When Al on Mg's site in Mg2Sn2As3P in C2 is calculated with HSE06, the (+/0) donor level above the valence band is 1.47 eV and the (+/0) donor level below the conduction band is 0.01 eV.
We ran r²SCAN with HSE06 band edges on an aluminum self-interstitial in scandium aluminate perovskite (in the growth limit that most favours this defect) (remark: further charges may be stable) and found that its E<sub>form</sub> at the VBM (q = +3) is -6.65 eV, its E<sub>form</sub> at the VBM (q = +2) is -1.93 eV and its E<sub>form</sub> at the VBM (q = +1) is 3.71 eV.
When sulfur-site phosphorus in sulvanite copper niobium sulfide is calculated with r²SCAN with HSE06 band edges (remark: further charges may be stable), the no. of unpaired electrons for defect charge 0 is 1 and the no. of unpaired electrons for defect charge -1 is 0.00.
We ran r2SCAN on the Sn<sub>7</sub>Mn<sub>5</sub> (100) surface in I4mm (top layer Mn<sub>3</sub>Sn<sub>3</sub>, then 2 Sn and, on the other side, top layer 2 Sn, then Mn) and found that its averaged surface energy E<sub>surf</sub> is 0.74 J/m2 and its tensile surface stress averaged over both faces and all in-plane directions is 1.0 N/m.